Computed values

* Ba4AgIn (P4/mmm), Pb substituting for Ag, 1 in 4: r2SCAN+SOC (remark: doubtful: it includes the strain energy of another functional's geometry) substitution energy -1.64 eV
* CdSnAsSb (Cc), Ag substitutional on Cd, 1 in 8: TM (remark: doubtful: it includes the strain energy of another functional's geometry) substitution energy 0.85 eV
* Zr3Ti3Ge2Si (P31m), Sb substitutional on Ge, 1 in 12: DFT-r2SCAN substitution energy 0.08 eV
* HgZnS2 (P-4m2), Cd substitutional on Hg, 1 in 8: r2SCAN+rVV10 substitution energy -1.16 eV
* wolframite-type magnesium molybdate, Pd substitutional on Mo, 1 in 4: DFT-HSE06 substitution energy 9.46 eV
* AuAg2 (Fddd), Cd substituting for Ag (next to 8 Ag and 4 Au), 1 in 16: DFT-HSE06 substitution energy -0.39 eV
* MnCoGe (P6_3/mmc), W substitutional on Ge, 1 in 12: SevenNet-l3i5 (machine-learned potential) substitution energy 0.77 eV
* SrSnS2 (Pmc2_1), P substitutional on S (next to 4 Sn and 2 Sr), 1 in 16: MACE-MPA-0 (machine-learned potential) substitution energy 1.47 eV
* Sr2Pt5Ag5 (Pmmm), Ni substituting for Pt (next to 5 Ag and 3 Pt), 1 in 10: SevenNet-l3i5 (machine-learned potential) substitution energy 0.84 eV
* MgB7 (magnesium heptaboride) (C2/m), Te substitutional on Mg (12-fold site), 1 in 8: DFT-PBEsol substitution energy 7.64 eV
* δ-AuSn (P63/mmc), Ta substituting for Sn, 1 in 16: SevenNet-0 (machine-learned potential) substitution energy 1.69 eV
* B2 TiRu (Pm-3m), Ag substituting for Ti, 1 in 16: DFT-r2SCAN substitution energy 3.04 eV
* beta-dichromium nitride, In substitutional on Cr, 1 in 18: DFT-HSE06 (remark: doubtful: it includes the strain energy of another functional's geometry) substitution energy 1.69 eV
* Mg2TiIr5B2 (P4/mbm), N substitutional on B, 1 in 8: r2SCAN+SOC (remark: doubtful: it includes the strain energy of another functional's geometry) substitution energy 3.76 eV
* Ga8P2As3Sb3 (Pm), Ge substitutional on Ga (site 1 of 8), 1 in 16: BEEF-vdW (remark: doubtful) substitution energy 1.02 eV
* ScHf4N5 (C2/m), P substitutional on N (site 1 of 3), 1 in 15: DFT-HSE06 substitution energy 3.06 eV
* In3AlAs3Sb (Pmm2), S substitutional on Sb, 1 in 4: AM05 (remark: doubtful: it includes the strain energy of another functional's geometry) substitution energy -0.32 eV
* K3Na3Nb8P5O35 (R32), Cl substitutional on O (site 6 of 7), 1 in 35: DFT (LDA) (remark: doubtful: it includes the strain energy of another functional's geometry) substitution energy 3.82 eV
* D019 Mg3Y (P63/mmc), Mn substituting for Mg, 1 in 18: DFT-HSE06 substitution energy 0.28 eV
* Ta3MoZn8 (P3m1), Cu substitutional on Zn (site 1 of 4), 1 in 24: SevenNet-l3i5 (machine-learned potential) substitution energy 0.16 eV
* HfTi5N5 (C2/m), Zr substitutional on Hf, 1 in 4: DFT-HSE06 (remark: doubtful: it includes the strain energy of another functional's geometry) substitution energy 0.07 eV
* Ga2B4As3Sb3 (P3m1), Si substituting for B (site 3 of 4), 1 in 12: PET-MAD-S 1.6 (machine-learned potential) substitution energy 0.30 eV
* Ti3ZnC2 (P63/mmc), Hf substituting for Ti (3-fold site), 1 in 24: DFT-HSE06 substitution energy 0.29 eV
* Ti2FePt (P4/mmm), Sc substitutional on Ti, 1 in 16: SevenNet-l3i5 (machine-learned potential) substitution energy -0.05 eV